First-principles data

Compound & System & Theory & Remark & Result \\
\hline
amorphous In-Zn-O with In:Zn = 1:2 & O atom (neighbours Zn at 2.02 Å (which has 5 O), Zn at 2.06 Å (4 O), In at 2.38 Å (6 O), In at 2.41 Å (6 O), In at 2.42 Å (6 O)), melt-quench model no. 4, without defects, 1 eV smearing, energy calibration from the experimental ZnO peak position & r2SCAN with a full core hole & not checked against measurements; a learned potential made the glass & peak cross-section of the O K-edge absorption (1st of 2 peaks) 1.21 Mb; peak cross-section of the O K-edge absorption (2nd of 2 peaks) 0.76 Mb \\
melt-quenched amorphous InGaZnO$_4$ (quench rate 270 K/ps) & O atom (neighbours Zn at 1.85 Å (which has 3 O), In at 2.03 Å (4 O), In at 2.22 Å (6 O); 3.19 Å from the defect) at an O vacancy (charge +2; the missing O was bonded to 2 In and 1 Zn; nearest metals Zn at 2.0 Å, In at 2.0 Å, In at 2.6 Å, Ga at 3.1 Å and Ga at 3.2 Å), broadening width 1 eV, energies corrected to reproduce the experimental peak in ZnO & r2SCAN with half a core hole & not checked against measurements; a learned potential made the glass & peak cross-section of the O K-edge absorption (1st of 3 peaks) 1.24 Mb; peak cross-section of the O K-edge absorption (2nd of 3 peaks) 0.81 Mb; peak cross-section of the O K-edge absorption (3rd of 3 peaks) 0.63 Mb \\
amorphous In-Zn-O with In:Zn = 5:1 & O atom (neighbours In at 2.03 Å (which has 6 O), In at 2.04 Å (5 O), In at 2.10 Å (5 O)), melt-quench model no. 3, without defects, 1 eV smearing, energy calibration from the experimental ZnO peak position & r2SCAN with a full core hole & not checked against measurements; a learned potential made the glass & peak cross-section of the O K-edge absorption (1st of 3 peaks) 0.99 Mb; peak cross-section of the O K-edge absorption (2nd of 3 peaks) 0.87 Mb; peak cross-section of the O K-edge absorption (3rd of 3 peaks) 0.41 Mb \\
amorphous In-Zn oxide (In:Zn = 2:1) & O atom (neighbours Zn at 2.16 Å (which has 4 O), In at 2.26 Å (6 O), In at 2.32 Å (6 O), In at 2.32 Å (6 O)), defect-free, quenched sample 6, 1 eV broadening, energy scale calibrated to ZnO's measured peak & LAK with a full core hole on r2SCAN geometries & not checked against measurements; a learned potential made the glass & peak cross-section of the O K-edge absorption (1st of 4 peaks) 1.03 Mb; peak cross-section of the O K-edge absorption (2nd of 4 peaks) 0.72 Mb; peak cross-section of the O K-edge absorption (3rd of 4 peaks) 0.35 Mb; peak cross-section of the O K-edge absorption (4th of 4 peaks) 0.34 Mb \\
amorphous Ga-Zn-O with Ga:Zn = 1:5 & mean spectrum of 8 random O atoms, melt-quench model no. 7, without defects, 1 eV smearing, energy calibration from the experimental ZnO peak position & LAK with a full core hole on r2SCAN geometries & not checked against measurements; a learned potential made the glass & peak cross-section of the O K-edge absorption (1st of 2 peaks) 0.84 Mb; peak cross-section of the O K-edge absorption (2nd of 2 peaks) 0.88 Mb \\
amorphous multicomponent oxide with In, Ga and Zn cations in a mole ratio of 1:4:1 & O atom (neighbours Ga at 1.91 Å (which has 5 O), In at 2.06 Å (5 O), In at 2.15 Å (5 O); 3.54 Å from the defect) at an O vacancy (charge 0; the missing O was bonded to 1 In, 2 Ga and 1 Zn; nearest metals Ga at 1.5 Å, Zn at 1.8 Å, In at 2.3 Å, Ga at 2.8 Å and Zn at 3.1 Å), broadening width 1 eV, energies corrected to reproduce the experimental peak in ZnO & r2SCAN with a full core hole & not checked against measurements; a learned potential made the glass & peak cross-section of the O K-edge absorption (1st of 2 peaks) 0.77 Mb; peak cross-section of the O K-edge absorption (2nd of 2 peaks) 0.83 Mb \\
amorphous In-Zn oxide (In:Zn = 1:5) & O atom (neighbours Zn at 1.97 Å (which has 4 O), Zn at 1.98 Å (4 O), Zn at 1.99 Å (4 O), In at 2.10 Å (5 O); 3.58 Å from the defect) at an O vacancy (charge +2; the missing O was bonded to 1 In and 2 Zn; nearest metals In at 2.1 Å, Zn at 2.3 Å, Zn at 2.4 Å, Zn at 3.1 Å and Zn at 3.1 Å), 1 eV broadening, energy scale calibrated to ZnO's measured peak & LAK with a full core hole on r2SCAN geometries & not checked against measurements; a learned potential made the glass & peak cross-section of the O K-edge absorption (1st of 2 peaks) 0.75 Mb; peak cross-section of the O K-edge absorption (2nd of 2 peaks) 1.21 Mb \\
amorphous multicomponent oxide with In, Ga and Zn cations in a mole ratio of 1:1:2 & O atom (neighbours Ga at 1.83 Å (which has 4 O), Zn at 1.89 Å (3 O), In at 2.11 Å (5 O); 3.67 Å from the defect) at an O vacancy (charge +2; the missing O was bonded to 1 In and 2 Zn; nearest metals Zn at 2.0 Å, Zn at 2.4 Å, In at 2.7 Å, Ga at 3.1 Å and Ga at 3.5 Å), broadening width 1 eV, energies corrected to reproduce the experimental peak in ZnO & LAK with a full core hole on r2SCAN geometries & not checked against measurements; a learned potential made the glass & peak cross-section of the O K-edge absorption (1st of 5 peaks) 0.91 Mb; peak cross-section of the O K-edge absorption (2nd of 5 peaks) 0.96 Mb; peak cross-section of the O K-edge absorption (3rd of 5 peaks) 0.64 Mb; peak cross-section of the O K-edge absorption (4th of 5 peaks) 0.56 Mb; peak cross-section of the O K-edge absorption (5th of 5 peaks) 0.61 Mb \\
amorphous In-Ga-O with In:Ga = 2:1 & O atom (neighbours Ga at 2.01 Å (which has 5 O), In at 2.14 Å (5 O), In at 2.15 Å (6 O), In at 2.37 Å (6 O)), melt-quench model no. 4, without defects, 1 eV smearing, energy calibration from the experimental ZnO peak position & r2SCAN with half a core hole & not checked against measurements; a learned potential made the glass & peak cross-section of the O K-edge absorption (1st of 3 peaks) 1.10 Mb; peak cross-section of the O K-edge absorption (2nd of 3 peaks) 0.71 Mb; peak cross-section of the O K-edge absorption (3rd of 3 peaks) 0.93 Mb \\
amorphous In-Ga-O with In:Ga = 3:1 & O atom (neighbours In at 2.13 Å (which has 6 O), In at 2.14 Å (5 O), In at 2.19 Å (6 O), In at 2.20 Å (7 O)), melt-quench model no. 7, without defects, 1 eV smearing, energy calibration from the experimental ZnO peak position & LAK with a full core hole on r2SCAN geometries & not checked against measurements; a learned potential made the glass & peak cross-section of the O K-edge absorption (1st of 3 peaks) 1.17 Mb; peak cross-section of the O K-edge absorption (2nd of 3 peaks) 0.73 Mb; peak cross-section of the O K-edge absorption (3rd of 3 peaks) 0.60 Mb \\
amorphous Ga-Zn-O with Ga:Zn = 1:1 & O atom (neighbours Ga at 1.85 Å (which has 4 O), Ga at 1.86 Å (4 O), Zn at 2.10 Å (3 O); 3.36 Å from the defect) at an O vacancy (charge 0; the missing O was bonded to 2 Ga and 1 Zn; nearest metals Ga at 1.6 Å, Zn at 1.7 Å, Ga at 2.8 Å, Zn at 3.0 Å and Ga at 3.2 Å), broadening width 1 eV, energies corrected to reproduce the experimental peak in ZnO & r2SCAN with half a core hole & not checked against measurements; a learned potential made the glass & peak cross-section of the O K-edge absorption (1st of 3 peaks) 1.10 Mb; peak cross-section of the O K-edge absorption (2nd of 3 peaks) 0.47 Mb; peak cross-section of the O K-edge absorption (3rd of 3 peaks) 0.51 Mb \\
amorphous multicomponent oxide with In, Ga and Zn cations in a mole ratio of 2:1:2 & mean spectrum of 56 random O atoms, defect-free model, absolute energies fixed by the experimental peak of ZnO, 1 eV broadening applied & LAK with a full core hole on r2SCAN geometries & not checked against measurements; a learned potential made the glass & peak cross-section of the O K-edge absorption (the only peak) 0.91 Mb \\